First-principles data

compound; case; functional; time to peak potential energy [fs]; PKA displacement at the potential energy maximum [Å]; d_min(Sb–Sb) reached in the cell [Å]; shortest Sb-Te interatomic distance in the supercell during the trajectory [Å]; d_min(Te–Te) reached in the cell [Å]
Sb2Te3; recoiling Te atom, tetradymite structure, bonded to 3 Sb, 140-atom cell at 0 K, at r2SCAN+rVV10's lattice, kicked about 3° off [000-1], 121° from pointing at a bonded neighbour, on a line that passes 2.2 Å from the Sb atom 4.8 Å ahead, one trajectory after a recoil of 10.9 eV; r2SCAN molecular dynamics; 231.5; 4.35; 3.53; 2.63; 2.51